Calculated properties

Compound; System; Theory; Remark; Fermi-referenced Ru 3d5/2 XPS binding energy calibrated to a single measured peak [eV]; Binding energy offset of the ruthenium 3d5/2 photoemission peak from the substrate's own peak [eV]; Initial-state term of ΔEB(Ru 3d5/2) relative to the substrate line [eV]; Final-state relaxation term in BE(Ru 3d5/2) − BE(substrate Ru 3d5/2) [eV]
Ru(0001)-p(2×2)-O (θ = 1/4, hcp sites); "surface Ru atom (bonded to 9 Ru, and to O and C of the adsorbate; 1.2 Å below the adsorbate-free surface's top heavy atom; one of 2 alike) beside the adsorbed product of the step Ru(dmbd)(CO)3 → Ru(dmbd)(CO)2* + CO* (dmbd = 2,3-dimethylbutadiene), coverage 0.99 per nm²"; r2SCAN ΔSCF on r2SCAN+rVV10 geometries; "its lab check passed, but had no case like this; the product may have lower forms"; 279.77; -0.22; -0.19; -0.03